{"formula": "ordered HfS1.5Se0.5", "sg": "#6", "case": "2D form, 2 monolayers", "xc": "DFT (LDA)", "electron affinity (EA) [eV]": 5.41}
{"formula": "(100)-oriented Sr2CuGe2O7 surface", "sg": "#113", "case": "thickness t = 4.1 Å", "xc": "DFT (r2SCAN)", "electron affinity (EA) [eV]": 3.75}
{"formula": "(101)-oriented indium(II) telluride surface", "sg": "#140", "case": "thickness t = 8.1 Å", "xc": "DFT-PBEsol", "electron affinity (EA) [eV]": 4.07}
{"formula": "Ba4Bi2S", "sg": "C2/m", "case": "(001) surface, 8.4 Å film", "xc": "DFT (r2SCAN)", "electron affinity (EA) [eV]": 2.16}
{"formula": "(11-20)-oriented Al2B2P3As surface", "sg": "#156", "case": "thickness t = 3.5 Å", "xc": "hybrid DFT (HSE06)", "electron affinity (EA) [eV]": 3.98}
{"formula": "Mo3S2Se4", "case": "V(Mo)^{0} defect (next to 1 S and 5 Se) in a sheet, 27-site supercell", "xc": "hybrid DFT (HSE06)", "remark": "doubtful", "electron affinity (EA) [eV]": 4.83}
{"formula": "In2Ga6Se7S", "case": "2D form", "xc": "DFT-PBEsol", "electron affinity (EA) [eV]": 3.96}
{"formula": "(100)-oriented Ba4PI5 surface", "sg": "#12", "case": "thickness t = 10.1 Å", "xc": "MGGAC", "electron affinity (EA) [eV]": 2.59}
{"formula": "Y2O3", "case": "(001) film, about 13 Å thick, with Lu for the outermost Y", "xc": "hybrid DFT (HSE06)", "electron affinity (EA) [eV]": 1.43}
{"formula": "(101)-oriented EuAgSeF surface", "sg": "#129", "case": "thickness t = 11.1 Å", "xc": "hybrid DFT (HSE06)", "remark": "doubtful", "electron affinity (EA) [eV]": 3.68}
{"formula": "(010)-oriented Mg2GeSiO6 surface", "sg": "#14", "case": "thickness t = 10.1 Å", "xc": "DFT (LDA)", "electron affinity (EA) [eV]": 3.78}
{"formula": "(001)-oriented Gd2SCl4 surface", "sg": "#15", "case": "thickness t = 3.4 Å", "xc": "hybrid DFT (HSE06)", "electron affinity (EA) [eV]": 2.96}
{"formula": "Hf3SSe2Te3", "sg": "#146", "case": "2D form, 2 monolayers", "xc": "r2SCAN+rVV10", "electron affinity (EA) [eV]": 4.76}
{"formula": "(010)-oriented SrBiO2Br surface", "sg": "#11", "case": "thickness t = 4.2 Å", "xc": "PBEsol+D3(BJ)", "electron affinity (EA) [eV]": 2.94}
{"formula": "TiSn2Pt2Se10", "case": "2D form", "xc": "optB88-vdW", "electron affinity (EA) [eV]": 5.52}
{"formula": "(100)-oriented Mg2ZnSSe2 surface", "sg": "#36", "case": "thickness t = 6.2 Å", "xc": "DFT (r2SCAN)", "electron affinity (EA) [eV]": 2.89}
{"formula": "(110)-oriented Rb2PdF3Cl surface", "sg": "#38", "case": "thickness t = 5.3 Å", "xc": "DFT-PBEsol", "electron affinity (EA) [eV]": 3.26}
{"formula": "(11-20)-oriented CdAlAsSe surface", "sg": "#160", "case": "thickness t = 4.1 Å", "xc": "DFT-PBEsol", "electron affinity (EA) [eV]": 3.56}
{"formula": "(11-20)-oriented Ga4BP5 surface", "sg": "#160", "case": "thickness t = 5.6 Å", "xc": "HISS", "electron affinity (EA) [eV]": 4.63}
{"formula": "PbZnTe2", "case": "2D form", "xc": "hybrid DFT (HSE06)", "electron affinity (EA) [eV]": 3.93}
{"formula": "(100)-oriented Mg2AgGaSe4 surface", "sg": "#121", "case": "thickness t = 6.0 Å", "xc": "mBEEF", "electron affinity (EA) [eV]": 4.43}
{"formula": "(100)-oriented ordered CdSe0.5Te0.5 surface", "sg": "#31", "case": "thickness t = 6.7 Å", "xc": "DFT (r2SCAN)", "electron affinity (EA) [eV]": 3.82}
{"formula": "Cs2CuAuBr6", "sg": "I4/mmm", "case": "(100) surface, 15.1 Å film", "xc": "DFT (r2SCAN)", "electron affinity (EA) [eV]": 5.27}
{"formula": "Ca2MgS3", "sg": "Immm", "case": "(100) surface, 11.6 Å film", "xc": "DFT-PBEsol", "electron affinity (EA) [eV]": 2.80}
{"formula": "CdTe", "sg": "Pbca", "case": "(010) surface, 9.2 Å film", "xc": "HISS+SOC", "electron affinity (EA) [eV]": 3.48, "experimental value": "CdTe (zinc blende, F-43m): electron affinity = 4.28 eV (300 K)"}
{"formula": "(11-20)-oriented InAl3As3Sb surface", "sg": "#156", "case": "thickness t = 8.3 Å", "xc": "DFT-PBEsol", "electron affinity (EA) [eV]": 3.86}
{"formula": "(100)-oriented ordered Rb0.5Li0.5Br surface", "sg": "#71", "case": "thickness t = 8.5 Å", "xc": "hybrid DFT (HSE06)", "electron affinity (EA) [eV]": 1.75}
{"formula": "InGaTe2", "case": "Pb substituting for In in a sheet, 1 in 9", "xc": "HISS", "remark": "doubtful", "electron affinity (EA) [eV]": 4.22}
{"formula": "AgF2H", "sg": "R-3m", "case": "(11-20) surface, 7.4 Å film", "xc": "DFT-PBEsol", "electron affinity (EA) [eV]": 4.17}
{"formula": "MoSSe", "sg": "#58", "case": "2D form, 1L", "xc": "DFT (LDA)", "electron affinity (EA) [eV]": 4.15}
{"formula": "(110)-oriented post-perovskite magnesium metagermanate surface", "case": "thickness t = 5.4 Å", "xc": "HISS+SOC", "electron affinity (EA) [eV]": 2.91}
{"formula": "aluminum oxide chloride", "sg": "#29", "case": "2D form, 1L", "xc": "rVV10", "electron affinity (EA) [eV]": 4.06}